the gas-phase reaction AsI3 + H2O → AsI2(OH) + HI was studied in r²SCAN-D4//PBE0-D3(BJ) (remark: not checked against measurements), where its reaction enthalpy at 298 K equals 47.0 kJ/mol.
Within ωB97M(2)//PBE0-D3(BJ), the gas-phase reaction CH2CHCHCCCH2 → CH2CCHCCCH2 + H (remark: not checked against measurements) is found to have a reaction enthalpy at 298 K of 379.9 kJ/mol.
Within r²SCAN+rVV10//PBE0-D3(BJ), the gas-phase reaction CH3CH(CH3)NCHCHNH → CH3CHNCHCHNH + CH3 is found to have a reaction enthalpy at 298 K of 253.8 kJ/mol.
Within PBE0-D3(BJ), the gas-phase reaction ZrI4 + H2O → ZrI3(OH) + HI (remark: not checked against measurements) is found to have a reaction enthalpy at 298 K of 10.3 kJ/mol and a reaction entropy at 298 K and 1 bar of 25 J/(mol K).
the gas-phase reaction CH3C(CH2)NC(CH3)NCCH2 → CH3C(CH2)NCCH3 + CH2CN was studied in rev-vdW-DF2//PBE0-D3(BJ) (remark: not checked against measurements), where its reaction enthalpy at 298 K equals 240.9 kJ/mol.
the gas-phase addition OsO4 + SiH4 → OsH(O)3(SiH3O) was studied in PBE0-D3(BJ)//ωB97X-D3(BJ) (remark: not checked against measurements; a species has a lower, rearranged form), where its reaction enthalpy at 298 K equals -9.6 kJ/mol.
Within PBE0-D3(BJ)//ωB97X-D3(BJ), the gas-phase reaction CoCp(CO) + C6H5OH → CoH(OC6H5)Cp(CO) (second reactant: a molecular model of a phenolic hydroxyl; surface modeled: an oxidised carbon mask, or a resist) (remark: not checked against measurements) is found to have a reaction enthalpy at 298 K of 36.3 kJ/mol.
the gas-phase reaction TaCl4(NEt2) → TaCl4(NHEt) + C2H4 was studied in r²SCAN-D4//PBE0-D3(BJ) (remark: not checked against measurements), where its reaction enthalpy at 298 K equals 85.5 kJ/mol.
the homogeneous gas-phase silylation step CuI + Si2H6 → Cu(SiH3) + SiH3I was studied in PW6B95-D3(BJ)//ωB97X-D3(BJ) (remark: not checked against measurements), where its reaction enthalpy at 298 K equals 27.0 kJ/mol.
the gas-phase reaction YF3 + H2O → YF2(OH) + HF was studied in r²SCAN-D4//PBE0-D3(BJ) (remark: not checked against measurements), where its reaction enthalpy at 298 K equals 57.6 kJ/mol.
the gas-phase reaction P(NMe2)3 → PH(NMe2)2 + MeN=CH2 was studied in ωB97M-V//PBE0-D3(BJ) (remark: not checked against measurements), where its reaction enthalpy at 298 K equals 116.4 kJ/mol, its Gibbs energy of reaction at 298 K and 1 bar equals 62 kJ/mol, its Gibbs energy of reaction at 500 K and 1 bar equals 25 kJ/mol and its Gibbs energy of reaction at 700 K and 1 bar equals -12 kJ/mol.
Within PBE0-D3(BJ), the gas-phase reaction WHF5 → WF4 + HF (remark: not checked against measurements) is found to have a reaction enthalpy at 298 K of 102.9 kJ/mol and a reaction entropy at 298 K and 1 bar of 147 J/(mol K).